DFT results

ZnInAsTe in R3m, rhombohedral / DFT-HSE06 / formation energy -0.48 eV per atom
CsZnInF6 in P312, trigonal / r2SCAN+SOC (remark: doubtful) / hole mass (harmonic mean over directions) 6.089 m_e